Simulation summary

Formula; Symmetry; System; Functional; Result
Pd2O3F2; C2/m, #12; temperature: 300; r2SCAN; phonon mean free path at 50% cumulative lattice thermal conductivity at 300 K (BTE, r2SCAN) 55.7 nm
cubic antiperovskite Sr3SbN; -; -; r2SCAN+rVV10; "phonon mean free path at 50% cumulative lattice thermal conductivity at 300 K (BTE, r2SCAN) 4.7 nm; κ_L (avg., isotopically pure, 300 K, r2SCAN-BTE) 2.76 W/(m·K); Γ_4ph/Γ_total of heat-carrying phonons at 300 K (r2SCAN, BTE) 15 %; κ_L along the highest-κ direction at 300 K (r2SCAN, BTE) 2.75 W/(m·K)"
CaMgPt2O6; C2/m, #12; temperature: 300; r2SCAN; phonon mean free path at 50% cumulative lattice thermal conductivity at 300 K (BTE, r2SCAN) 69.0 nm
Ba2CaLaSb3; Cc, #9; -; r2SCAN+rVV10; "phonon mean free path at 50% cumulative lattice thermal conductivity at 300 K (BTE, r2SCAN) 16.8 nm; κ_L (avg., isotopically pure, 300 K, r2SCAN-BTE) 1.13 W/(m·K); Γ_4ph/Γ_total of heat-carrying phonons at 300 K (r2SCAN, BTE) 7 %; κ_L along the highest-κ direction at 300 K (r2SCAN, BTE) 1.22 W/(m·K)"